Calculated properties

Compound  Method  Result
Cu Σ19(116) GB with S_Cu at the tight site  PET-MAD (a learned potential)  E_seg per defect 0.309 eV; GB energy 0.911 J m⁻²; excess volume 0.653 Å
(31-40) grain boundary in Ru with C at interstitial site 2 and vacancies at both the expanded site and the compressed site  r2SCAN meta-GGA  E_seg per defect -1.35 eV; GB energy 2.54 J m⁻²; excess volume 0.747 Å; RA product 0.9985 fΩ m²
Σ13(510) grain boundary in Mo with O in hole 1 and O in hole 2 and O for its roomy atom  PET-MAD (a learned potential)  E_seg per defect -2.50 eV; excess volume 1.53 Å
Σ5(310) Mo grain boundary with S at both interstitial site 1 and the tight substitutional site  r2SCAN meta-GGA  E_seg per defect -2.14 eV; excess volume 1.78 Å; RA product 1.597 fΩ m²